Simulation summary

InGaZnO4 (space group P2/m), Hf on In's site next to interstitial F, Ga and Zn ordered in rows, charge 0, on the In site with 6 O at 2.17 to 2.23 Å, atom: Hf with 7 O at 2.12 to 2.31 Å and 1 F at 2.20 Å, part of the defect; r²SCAN; Hf Bader charge q (ground state) 2.67 e
CH3CH2CH2N(CH3)CH3 adsorbed on Ni/Si-terminated NiSi(111); rev-vdW-DF2; ZPE change on adsorption 0.07 eV; net QTAIM charge on the adsorbate -0.03 e; adsorbate-induced work function change, one adsorbate per 1.16 nm² -1.29 eV; top harmonic vibrational frequency of the adsorbed species 3040 cm^-1
amorphous SiO2 with 4.1 OH/nm², reaction O-H* + SiH3Cl → O-SiH3* + HCl, A = 1.45 nm² per cell; rev-vdW-DF2//r²SCAN+rVV10 (remark: r2SCAN+rVV10 missed its lab check on barriers; one patch of a glass that a learned potential made; the adsorbed and transition states count from slightly different forms of the surface; the reference surface relaxed to a lower form; the slab has a lower form); transition-state energy relative to the adsorbed state 1.01 eV
zincblende GaN with 33.3% Yb cation substitution, zero pressure, one Ga32Yb16N48 SQS; r²SCAN+rVV10 (remark: not checked against measurements); unit-cell edge length a 4.703 angstrom
H3PO4-aided reaction of Si(NH2)3-N(SiH3)2 (SiN cluster model) with liquid water to break the Si-N bond, associative pathway, 3 additional explicit waters, etchant concentration 1 mol/L; r²SCAN-D4/SMD//B3LYP-D4 (remark: this method missed its lab check; in ωB97M-V/SMD it lies below a neighboring minimum, so is no barrier from that side); G_rel of the 3rd TS (H transfer, T = 25 °C, zero at separated reactants) -63.6 kJ/mol
Rh(hfac)(CO)2/N2H4 thermal ALD process for Rh on Rh(111), doses: 10 Pa for 2 s then 100 Pa for 10 s, with 5 s purges, hfac: hexafluoroacetylacetonate; a mean-field microkinetic model on r²SCAN+rVV10//rev-vdW-DF2 (worse than guessing on published processes) (remark: this model missed its lab check; the model has no sink for the precursor's carbon, so any that stays limits growth; the slab's lower magnetic state isn't used; self-limited growth); net GPC (Rh, 400 °C) 3.3 atoms/nm²
Si-I, substitutional Y (YSi), N↑ − N↓ equivalent to 1 μB at q = 0 and 0 μB at q = -1; DD-r²SCAN (remark: such values missed their lab check); Franck–Condon shift d_FC in charge state 0, from the geometry of charge state -1 0.12 eV; Huang–Rhys factor for lattice relaxation after the charge-state change -1 → 0, evaluated in charge state 0 16; effective phonon energy at charge 0, 0/-1 configuration coordinate 8 meV; Franck–Condon shift d_FC in charge state -1, from the geometry of charge state 0 0.16 eV; Huang–Rhys factor for lattice relaxation after the charge-state change 0 → -1, evaluated in charge state -1 16; effective phonon energy at charge -1, 0/-1 configuration coordinate 10 meV
the gas-phase dissociative electron attachment e⁻ + WCl5(OH2) → WCl4(OH2) + Cl⁻; r²SCAN-D4//ωB97X-D3(BJ) (remark: not checked against measurements); thermochemical onset at 0 K -0.68 eV
adlayer of Cp on Ni-terminated δ-Ni2Si(100) (axes b < a < c), in-plane cell area 1.57 nm²; rev-vdW-DF2 (remark: not checked against measurements); integral formation energy per adsorbate at 0.6 nm⁻², CH4(g)/H2(g) references 4.47 eV; integral formation energy per adsorbate at 1.3 nm⁻², CH4(g)/H2(g) references 4.51 eV; integral formation energy per adsorbate at 1.9 nm⁻², CH4(g)/H2(g) references 4.53 eV; integral formation energy per adsorbate at 2.5 nm⁻², CH4(g)/H2(g) references 4.78 eV; integral formation energy per adsorbate at 3.2 nm⁻², CH4(g)/H2(g) references 5.01 eV; integral formation energy per adsorbate at 3.8 nm⁻², CH4(g)/H2(g) references 5.29 eV
gas-phase reaction As(OEt)3 → As(OH)(OEt)2 + C2H4; ωB97M-V//PBE0-D3(BJ) (remark: not checked against measurements); heat of reaction at 298 K (ΔH, negative if exothermic) 52.9 kJ/mol; free energy change ΔG for the reaction at 298 K, 1 bar 4 kJ/mol; free energy change ΔG for the reaction at 500 K, 1 bar -32 kJ/mol; free energy change ΔG for the reaction at 700 K, 1 bar -68 kJ/mol
gaseous CrCp, name: (cyclopentadienyl)chromium; PBE0-D3(BJ)//ωB97X-D3(BJ); vertical IE 6.39 eV; IP_ad 6.25 eV
H-decorated O vacancy near the interface of amorphous HfO2 on amorphous InGa3Zn2O8, distance from interface 1 into the amorphous InGa3Zn2O8: 2.5 Å; HSE (remark: one site in one model; the passivant doesn't stay bonded at the defect; includes a wider rearrangement of the stack; not checked against measurements); binding energy (positive if bound) relative to interstitial H 4.9 Å into the amorphous InGa3Zn2O8, Fermi level at the CBM of amorphous InGa3Zn2O8 0.00 eV